Simulation summary

| Compound | Method | Result |
|---|---|---|
| cubic Pt(110) on an orthorhombic Ti$_2$Se(100) substrate | r2SCAN+rVV10 | W$_{sep}$ 5.15 J/m²; shortest distance across the interface 2.40 Å; ΔΦ (film relative to the substrate) 1.59 eV |
| LaScO3/KNb0.5Sb0.5O3 on BiAl0.25Sc0.75O3(001) | a dielectric-dependent hybrid with spin–orbit coupling | valence band offset of the first layer with respect to the second layer 0.392 eV; calculated E$_g$(first layer) 6.208 eV; calculated E$_g$(second layer) 4.606 eV |